Computed values

crystal	symmetry	system	functional	remark	formation enthalpy [eV]
Zr$_4$C$_3$N	#166	O$_{\mathrm{i}}$ (q = 0), 32-atom cell, from the pure elements	LDA	doubtful: it includes the strain energy of another functional's geometry	-0.26
cubic TiCaO$_3$	-	Ti$_{\mathrm{Ca}}$ (q = 0), 40-atom cell, from the pure elements	PBEsol	-	4.62